Simulation summary

With DFT (PBEsol), we obtain for the band of the bend of OH bonded to two Al (the highest in wavenumber of 3 such; one mode per cell) at the reacting site before the step O-SiMe3* + Al2Me6 → O-Al2Me5* + SiMe4 (earlier: SiMe3(NMe2) binds at O-H and loses NMe2 as HNMe2) on OH-terminated α-Al2O3(0001) with 15.3 bridging OH nm⁻² (supercell cross-section 1.4 nm²) (remark: not checked against measurements) an IR intensity per cell with the field normal to the surface of 71 km/mol.

With rev-vdW-DF2, we obtain for the band of the Ga-O stretch of OH bonded to Ga (one mode per cell) at the reacting site after the step O-H* + Si(OEt)4 → O-Si(OEt)3* + EtOH on amorphous InGaZnO4 with 6.9 OH per nm² (1.2 nm² cell) (remark: not checked against measurements; one small patch, and a learned potential made the glass; the product may have lower forms) an IR intensity per cell with the field normal to the surface of 14 km/mol.

With DFT (PBEsol), we obtain for the band of the skeletal bend at SiH bonded to two N and O (mixed with the skeletal bend at N bonded to two C, Hf and Si; one mode per cell) at the reacting site after the step Hf-O-H* + SiH(NMe2)3 → Hf-O-SiH(NMe2)2* + HNMe2 (earlier: HfCl4 binds at O-H and loses Cl as HCl, then H2O replaces the grafted group's Cl with OH, releasing HCl (three times)) on hydroxylated α-cristobalite SiO2(101) (single silanols, 4.9 OH/nm²) (supercell cross-section 1.6 nm²) (remark: not checked against measurements; the product may have lower forms) an IR intensity per cell with the field normal to the surface of 2.3 km/mol.

With r2SCAN+rVV10, we obtain for the band of the bend of CH bonded to two C and N (the higher in wavenumber of 2 such; 2 modes per cell) at the reacting site after the step SiH3(NiPr2) → SiH3* + NiPr2* on clean Mo(110) (supercell cross-section 1.1 nm²) (remark: not checked against measurements; the product may have lower forms) an IR intensity per cell with the field normal to the surface of 8.6 km/mol.

With rev-vdW-DF2, we obtain for the band of the umbrella of CH3 bonded to C (4 modes per cell) at the reacting site after the step Si-H* + Ir(acac)3 → Si-Ir(acac)2* + Hacac on H/Si(100)-(2×1) at 1 ML coverage (one H on each dimerized Si) (supercell cross-section 1.2 nm²) (remark: not checked against measurements; the product may have lower forms) an IR intensity per cell with the field normal to the surface of 1.2 km/mol.

With rev-vdW-DF2, we obtain for the band of the bend of OH bonded to Hf and Mo (the higher in wavenumber of 2 such; one mode per cell) at the reacting site after the step O-MoF5* + H2O → O-MoF4(OH)* + HF (earlier: MoF6 binds at O-H and loses F as HF) on HfO2(-111) (monoclinic, hydroxylated, terminal OH 2.3/nm², bridging OH 2.3/nm²) (supercell cross-section 1.3 nm²) (remark: not checked against measurements; other bonds also changed, which the equation doesn't show; the product may have lower forms) an IR intensity per cell with the field normal to the surface of 26 km/mol.

With r2SCAN+rVV10, we obtain for the band of the Si-S stretch of S bonded to Ge and Si (one mode per cell) at the reacting site after the step S-H* + SiMe3(NMe2) → S-SiMe3* + HNMe2 on Ge(100)-(2×1), with one SH and one H on each dimer, and every SH on the same side of the row (1.3 nm² cell) (remark: not checked against measurements; the product may have lower forms) an IR intensity per cell with the field normal to the surface of 25 km/mol.

Calculations on the band of the symmetric C-H stretch of CH2 bonded to C and Ir (one mode per cell) at the reacting site after the step Pt(MeCp)Me3 → C9H15Pt* + H* (Pt(MeCp)Me3 dissociates at a C-H bond of the ring's methyl) on bare Ir(111) (1.0 nm² cell) with r2SCAN+rVV10 (remark: not checked against measurements; the product may have lower forms) yield an IR intensity per cell with the field normal to the surface of 1.3 km/mol.

Calculations on the band of the bend of OH bonded to Hf and two Zr (the higher in wavenumber of 2 such; one mode per cell) at the reacting site after the step O-HfCl3* + H2O → O-HfCl2(OH)* + HCl (earlier: HfCl4 binds at O-H and loses Cl as HCl) on hydroxylated (-111) surface of monoclinic ZrO2 with 4.5 bridging OH groups per nm² (supercell cross-section 1.3 nm²) with DFT (PBEsol) (remark: not checked against measurements; the product may have lower forms) yield an IR intensity per cell with the field normal to the surface of 48 km/mol.

Calculations on the band of the bend of NH bonded to two Si (the lower in wavenumber of 2 such; one mode per cell) at the reacting site before the step N-H* + Ru(EtCp)(dmpd) → N-Ru(EtCp)* + Hdmpd (dmpd = 2,4-dimethylpentadienyl) on β-Si3N4(0001) with 6.0 NH2 and 6.0 NH per nm² (1.5 nm² cell) with r2SCAN+rVV10 (remark: not checked against measurements; less sure, as it couples to atoms that were held) yield an IR intensity per cell with the field normal to the surface of 0.1 km/mol.

With rev-vdW-DF2, we obtain for the band of the Si-Cl stretch of Cl bonded to Si (one mode per cell) at the reacting site before the step Cl* + H* → HCl(g) (at neighbouring atoms of two dimers in one row (Si-Cl and Si-H)) on otherwise clean Si0.75Ge0.25(001)-2×1 (supercell cross-section 2.4 nm²) (remark: not checked against measurements) an IR intensity per cell with the field normal to the surface of 23 km/mol.

Calculations on the band of the symmetric Rh-C stretch of CH bonded to two C and Rh (mixed with the skeletal bend at CH bonded to two C and Rh; 2 modes per cell) at the reacting site before the step C5H5* + H* → CpH (earlier: CpH dissociates at a bond to H) on clean Rh(111) (supercell cross-section 1.0 nm²) with r2SCAN+rVV10 (remark: not checked against measurements) yield an IR intensity per cell with the field normal to the surface of 1.0 km/mol.